First-principles data

At the r2SCAN level, the coincidence interface of Ru(0001) with Ta-terminated WC-type TaN(0001) (domain-matched at 16:13 surface unit cells, 13.9° twist, TaN carrying strains of 2.2% and 2.2%) (remark: an idealized interface) shows a smallest cross-interface Ru-N distance of 3.73 Å and a smallest cross-interface Ru-Ta distance of 2.50 Å.